Simulation summary

With r2SCAN+SOC, we obtain for VHfTaC₃ (vanadium hafnium tantalum carbide) [Imm2] a volume per atom of 10.9 Å³/atom.